First-principles data

ordered TlBr0.75Cl0.25 (Pm-3m, cubic)
functional: DFT-PBEsol
energy of mixing ΔE_mix (reference states: TlBr and TlCl, both in space group Fm-3m): 5.584 meV per atom